## HgMgSeTe (R3m)
LDA results
E_form: -0.6 eV atom⁻¹

## MgO (Fm-3m), +2.4% biaxial strain in the (111) plane
RPBE results
strain energy Es: 12.00 meV atom⁻¹
direction-averaged in-plane stress σip (positive for tension): 7.762 GPa

## NbMo3S7Se (P3m1)
PBE+D3(BJ) results
theoretical density: 5.302 g/cm³
nearest-neighbor distance averaged over all atoms: 2.426 angstrom
unit cell dimension a: 3.202 angstrom
cell length c: 24.13 angstrom
average of the 6 shortest interatomic distances from the Nb site: 2.444 angstrom

## GeSiCSn (R3m)
PET-OMAD-S (machine-learned potential) results
remark: doubtful: it includes the strain energy of another functional's geometry
E_form: 0.2 eV atom⁻¹